First-principles data

La4NiGa3 (Pmm2) was studied in HSE06, where its D(E) averaged from about 0.4 eV below to about 0.4 eV above EF equals 0.737 states/eV per atom.
A neutral native Sr interstitial (Sr_i) in Sr4SnO6 (R-3c) (supercell size: 44 atoms, reference: pure elements) was studied in r2SCAN (remark: doubtful), where its ΔEf equals 4.06 eV.
Within r2SCAN, Y5Ni2Te (Fmmm) is found to have a lattice parameter along the a axis of 10.90 Å, a b-axis length of 10.90 Å and a length of lattice vector c of 13.22 Å.
Within r2SCAN, CoNiCu2 (P3m1) is found to have a D(E) averaged from about 0.2 eV below to about 0.2 eV above EF of 0.678 states/eV per atom, a mean magnitude of the group velocity on the Fermi surface of 4.077 10⁵ m/s, a spin polarization near the Fermi level of -56.99 %, a shear modulus (VRH average) of 73.56 GPa, an isotropic Young's modulus in the Voigt–Reuss–Hill (VRH) scheme of 195.0 GPa and a single-crystal elastic constant C11 of 320.8 GPa.
Within r²SCAN+rVV10, a (110)-oriented surface of IrCo2Ni2Al5 (P4mm) (8.2 Å thick layer) (remark: doubtful: it includes the strain energy of another functional's geometry) is found to have a surface formation energy of 2.28 J m-2.
Substitutional La on the Ba site (La_Ba) (7-fold site) in Ba2SnBi2 (Cc) (substitution level 1/12) was studied in r2SCAN, where its ΔE_sub equals 0.51 eV.
A neutral native Mg interstitial (Mg_i) in Mg7TiH16 (Fm-3m) (supercell size: 24 atoms) was studied in mBEEF, where its D(E) averaged from about 0.4 eV below to about 0.4 eV above EF equals 0.072 states/eV per atom, its total spin magnetic moment of the cell equals 0.137 Bohr magnetons and its maximum spin magnetic moment on a single atom equals 0.194 Bohr magnetons.
A (001)-oriented surface of Rh2WO6 (P42/mnm) (9.0 Å thick layer) was studied in rMS-RPBEl (remark: doubtful: the gap is so narrow that the bands may be crossed or inverted), where its calculated smallest valence-to-conduction band gap at the same k-point equals 0.193 eV.